PBEsol on HSE06 geometries gives a Ge–Hf defect pair (Ge_Al–Hf_Al) in aluminum nitride (AlN) (charge -1, spin 1/2, about Cs symmetry, nucleus: N with 4 Al at 1.89 to 1.91 Å, 3.5 Å from the atom with the most spin, mean of 2 alike) a ¹⁴N isotropic hyperfine coupling constant of 6.12 MHz, a ¹⁴N anisotropic hyperfine constant b (A∥ = a + 2b) of 0.51 MHz, a CQ(¹⁴N) of 0.16 MHz and a local spin population from Voronoi analysis of 0.021 electrons.